Compound  Symmetry  Case  Theory  Remark  Result
Na2Mo2O5(SeO3)2  C2/c  -  DFT-HSE06  -  formation energy -1.6 eV per atom
CaRhSi3  I4mm  -  DFT-PBEsol  -  atomic volume 17 Å^3/atom
CaGeVO4  Pnma  -  r2SCAN+U  -  bulk modulus B_0 110 GPa
Na15Sn4  I-43d  (110) surface plane  RPBE  on the second side of (110), with the saddle 0.15 eV below the gas  DFT-RPBE H2O dissociation barrier starting from the gas-phase molecule 0.00 eV